We ran PBE+rVV10L on ZrRu3C (Pm-3m, No. 221) (at 2 GPa) and found that its average volume per atom is 13.5 Å3/atom. When cubic Na3Bi is calculated with DFT (PBE), the average volume per atom is 28.4 Å3/atom.